DFT results

## BaTmCuFeO5 (#99)
DFT-r2SCAN results
volume: 12.6 Å³ per atom

## ZnAl2As4 (#33)
DFT-HSE06 results
calculated least direct gap: 2.11 eV

## YBC (Cmcm)
DFT-r2SCAN results
energy of formation: -0.55 eV per atom

## LiCo2FeO4 (#121)
r2SCAN+U results
volume: 11.4 Å³ per atom

## Ag2PbMgSe4 (#82)
DFT-HSE06 results
calculated least direct gap: 0.49 eV

## NaZr2Te6 (#25)
r2SCAN+rVV10 results
energy of formation: -0.90 eV per atom

## Cs2RbLuF6 (#14)
r2SCAN, of the electrons alone, at long wavelengths results
refractive index: 1.464
birefringence: 0.002

## AsIO2F4 (#5)
r2SCAN+D4 results
volume: 14.4 Å³ per atom